Simulation summary

1. β-Ga<sub>2</sub>O<sub>3</sub> (No. 12), As-on-Ga substitution (As<sub>Ga</sub>), charge +1, spin 1/2, on the Ga site with 4 O at a mean 1.84 Å, about Cs symmetry, nucleus: Ga with 6 O at 1.92 to 2.11 Å, 3.54 Å from the atom with the most spin, mean of 2 alike: DFT-HSE06 (remark: this charge is never the stable one; the isotropic part lacks core polarization) ⁶⁹Ga principal hyperfine coupling constant (smallest in magnitude) 49.8 MHz, intermediate-magnitude principal value of the ⁶⁹Ga hyperfine tensor 50.2 MHz, largest-magnitude principal value of the ⁶⁹Ga hyperfine tensor 56.5 MHz
2. wurtzite GaN (P63mc), interstitial Au, charge 0, spin 1/2, about C1 symmetry, nucleus: Ga with 4 N at 1.93 to 1.95 Å, 4.92 Å from the atom with the most spin: DFT-HSE06 (remark: the isotropic part lacks core polarization) ⁶⁹Ga principal hyperfine coupling constant (smallest in magnitude) 84.4 MHz, intermediate-magnitude principal value of the ⁶⁹Ga hyperfine tensor 84.5 MHz, largest-magnitude principal value of the ⁶⁹Ga hyperfine tensor 96.9 MHz
3. 3C-GaP, N–Si defect pair (N<sub>P</sub>–Si<sub>Ga</sub>), charge 0, spin 1/2, about Cs symmetry, nucleus: Ga with 1 N at 2.14 Å and 3 P at 2.39 to 2.40 Å, 3.32 Å from the atom with the most spin, mean of 2 alike: DFT-HSE06 (remark: probably depends on the cell's size; the isotropic part lacks core polarization) ⁶⁹Ga principal hyperfine coupling constant (smallest in magnitude) 504 MHz, intermediate-magnitude principal value of the ⁶⁹Ga hyperfine tensor 505 MHz, largest-magnitude principal value of the ⁶⁹Ga hyperfine tensor 536 MHz